{"compound": "O-vacancy–H complex near the interface of SiO2 on Si0.5Ge0.5(001) at its own relaxed lattice constant", "system": "z = 0.0 Å into amorphous SiO2, with z = 0 at interface 1", "method": "r2SCAN meta-GGA", "remark": "one site in one model; not checked against measurements", "passivation reaction energy relative to H2 molecules, with the Fermi level at Si0.5Ge0.5 midgap (negative if exothermic) [eV]": 0.81}
{"compound": "Ge on Zn's site with added H near the interface of amorphous HfO2 on amorphous InGaZn4O7", "system": "1.7 Å into the amorphous InGaZn4O7 from interface 1", "method": "r2SCAN meta-GGA", "remark": "one site in one model; not checked against measurements", "ΔE_pass relative to H2 molecules, E_F at mid-gap of a-InGaZn4O7 (negative = exothermic) [eV]": -1.43}